* YCBr (C2/m, #12), structure optimized with r2SCAN, axes chosen so that c > a > b: PBEsol + Boltzmann transport with a constant mean free path (remark: the same calculation in r2SCAN missed its lab check; without dispersion, so weakly bound layers or chains may lie too far apart; so anisotropic that a polycrystal's value can lie far from the mean; numerically unsure, as it hardly conducts in one direction) Hall carrier density at 295 K from the absolute value of the average Hall coefficient 1.83 ×10²² cm⁻³
* ζ-CoZn13, r2SCAN-optimized geometry, lattice parameters a > b > c: r2SCAN + Boltzmann transport with a constant mean free path (remark: this method missed its lab check; the bands' parts of the mean Hall coefficient nearly cancel, so unequal scattering could change even its sign) Hall carrier density at 295 K from the absolute value of the average Hall coefficient 3.64 ×10²² cm⁻³, μ_H(295 K) per nm of mean free path 0.961 cm²/Vs
* Au2PbP2 (Cmcm, #63), relaxed using the r2SCAN functional, a the shortest axis and b the longest: HSE06 + Boltzmann transport with a constant mean free path (remark: the same calculation in r2SCAN missed its lab check) Hall carrier density at 295 K from the absolute value of the average Hall coefficient 5.26 ×10²² cm⁻³, μ_H(295 K) per nm of mean free path 0.742 cm²/Vs
* weberite-type Ag2Te2O7, relaxed using the r2SCAN functional, a the shortest axis and b the longest: PBEsol + Boltzmann transport with a constant mean free path (remark: the same calculation in r2SCAN missed its lab check; it has a gap, or nearly one, in some functional, so may be no metal; so anisotropic that a polycrystal's value can lie far from the mean) Hall carrier density at 295 K from the absolute value of the average Hall coefficient 0.391 ×10²² cm⁻³, μ_H(295 K) per nm of mean free path 1.23 cm²/Vs
* Hf2Al3 (Fdd2), r2SCAN structure, axes c < a < b: r2SCAN + Boltzmann transport with a constant mean free path (remark: this method missed its lab check) Hall carrier density at 295 K from the absolute value of the average Hall coefficient 1.41 ×10²² cm⁻³, μ_H(295 K) per nm of mean free path 2.38 cm²/Vs
* Mg2Ir5BeB2 (P4/mbm, #127), at the r2SCAN equilibrium geometry: HSE06 + Boltzmann transport with a constant mean free path (remark: the same calculation in r2SCAN missed its lab check; may not be converged; so anisotropic that a polycrystal's value can lie far from the mean) Hall carrier density at 295 K from the absolute value of the average Hall coefficient 3.85 ×10²² cm⁻³, μ_H(295 K) per nm of mean free path 1.27 cm²/Vs
* SrRu2P2 (I4/mmm), r2SCAN structure: LAK + Boltzmann transport with a constant mean free path (remark: the same calculation in r2SCAN missed its lab check) Hall carrier density at 295 K from the absolute value of the average Hall coefficient 2.98 ×10²² cm⁻³, μ_H(295 K) per nm of mean free path 1.04 cm²/Vs
* Nb5Si3 (I4/mcm, #140), at the r2SCAN equilibrium geometry: r2SCAN with spin–orbit coupling + Boltzmann transport with a constant mean free path (remark: the same calculation in r2SCAN missed its lab check) Hall carrier density at 295 K from the absolute value of the average Hall coefficient 1.23 ×10²² cm⁻³, μ_H(295 K) per nm of mean free path 2.80 cm²/Vs
* LuB12 (Fm-3m, #225), at the r2SCAN equilibrium geometry: PBEsol + Boltzmann transport with a constant mean free path (remark: the same calculation in r2SCAN missed its lab check) Hall carrier density at 295 K from the absolute value of the average Hall coefficient 1.34 ×10²² cm⁻³, μ_H(295 K) per nm of mean free path 2.54 cm²/Vs
* Sc3MgRu2 (P4/mmm), r2SCAN structure: PBEsol + Boltzmann transport with a constant mean free path (remark: the same calculation in r2SCAN missed its lab check) Hall carrier density at 295 K from the absolute value of the average Hall coefficient 2.38 ×10²² cm⁻³, μ_H(295 K) per nm of mean free path 2.18 cm²/Vs
* ScAgSn (P-62m), r2SCAN structure: PBEsol + Boltzmann transport with a constant mean free path (remark: the same calculation in r2SCAN missed its lab check; so anisotropic that a polycrystal's value can lie far from the mean) Hall carrier density at 295 K from the absolute value of the average Hall coefficient 0.639 ×10²² cm⁻³, μ_H(295 K) per nm of mean free path 1.59 cm²/Vs
* ZrSiTe (P4/nmm, #129), at the r2SCAN equilibrium geometry: r2SCAN + Boltzmann transport with a constant mean free path (remark: this method missed its lab check; without dispersion, so weakly bound layers or chains may lie too far apart; so anisotropic that a polycrystal's value can lie far from the mean) Hall carrier density at 295 K from the absolute value of the average Hall coefficient 0.709 ×10²² cm⁻³, μ_H(295 K) per nm of mean free path 3.02 cm²/Vs
* Rh3Te2 (Cmcm, #63), relaxed using the r2SCAN functional, a the shortest axis and b the longest: HSE06 + Boltzmann transport with a constant mean free path (remark: the same calculation in r2SCAN missed its lab check; the mean Hall coefficient's sign depends on the scattering that is assumed; so anisotropic that a polycrystal's value can lie far from the mean) Hall carrier density at 295 K from the absolute value of the average Hall coefficient 6.92 ×10²² cm⁻³, μ_H(295 K) per nm of mean free path 0.553 cm²/Vs
* LuGa3 (Pm-3m, #221), at the r2SCAN equilibrium geometry: HSE06 + Boltzmann transport with a constant mean free path (remark: the same calculation in r2SCAN missed its lab check) Hall carrier density at 295 K from the absolute value of the average Hall coefficient 18.2 ×10²² cm⁻³, μ_H(295 K) per nm of mean free path 0.377 cm²/Vs
* La6Pd13Zn4 (Im-3m), r2SCAN structure: r2SCAN with spin–orbit coupling + Boltzmann transport with a constant mean free path (remark: the same calculation in r2SCAN missed its lab check) Hall carrier density at 295 K from the absolute value of the average Hall coefficient 1.98 ×10²² cm⁻³, μ_H(295 K) per nm of mean free path 1.12 cm²/Vs
* YRe4Si2 (P42/mnm), r2SCAN structure: PBEsol + Boltzmann transport with a constant mean free path (remark: the same calculation in r2SCAN missed its lab check; so anisotropic that a polycrystal's value can lie far from the mean) Hall carrier density at 295 K from the absolute value of the average Hall coefficient 26.2 ×10²² cm⁻³, μ_H(295 K) per nm of mean free path 0.158 cm²/Vs